orthorhombic ordered Sn0.125Ge0.875 (Pmm2, orthorhombic)
functional: PET-MAD-S 1.6 (machine-learned potential)
volume: 24.6 Å^3/atom

LuNbO4 (P-4m2)
functional: PET-OMAD-S (machine-learned potential)
volume: 11.1 Å^3/atom

gamma-Ni
functional: DFT-PBE
bulk modulus: 199 GPa
experiment: bulk modulus = 177.3 GPa (fcc)

TaNb5N6 (C2/m)
functional: optB88-vdW
remark: doubtful: it includes the strain energy of another functional's geometry
E_f: -1.25 eV/atom

rhombohedral Co2CuAl2 (R-3m, rhombohedral)
functional: PET-OMat-S (machine-learned potential)
lowest Γ-point phonon frequency excluding acoustic modes (imaginary reported as negative): 94.07 cm-1

AlSb (F-43m), -1% uniaxial strain along [111]
functional: PBE+D3(BJ)
reciprocal of the direction-averaged inverse hole effective mass: 0.183 m0
experiment: unstrained AlSb (F-43m): hole mass = 0.4 m_e (mean value)

cubic In4N3P (P-43m, cubic)
functional: DFT-PBEsol
bulk modulus: 110 GPa

MoNbCN (Pm)
functional: r2SCAN+rVV10
remark: doubtful: it includes the strain energy of another functional's geometry
E_f: -0.64 eV/atom